compound & symmetry & theory & calculated E_g [eV] \\
\hline
WNiP & P-62m, hexagonal & PBEsol+DMFT & 0.00 \\